Calculations on SnGe₄SeTe₄ in Cm, monoclinic ((100) plane strained biaxially by -2%) with SCAN (remark: doubtful: the gap is so narrow that the bands may be inverted) yield a hole mass (harmonic mean over directions) of 0.155 m_e.

Calculations on Nb₂HfN₃ in I4/mmm, tetragonal with LDA yield a density of states within about 0.2 eV of the Fermi level of 0.310 states/eV per atom.

With PBE, we obtain for MnFe4Pt2Pd3 in Pm a density of 11.61 g/cm³, a mean distance to the nearest neighbour of 2.668 Å, a lattice constant a of 6.643 Å, a lattice constant b of 2.758 Å, a lattice constant c of 7.943 Å and a β of the conventional cell of 103.9 °.

With r2SCAN, we obtain for SnGaAg in I4mm, tetragonal ((001) plane strained biaxially by +2%) (remark: doubtful) a mean Fermi velocity of 11.64 10⁵ m/s.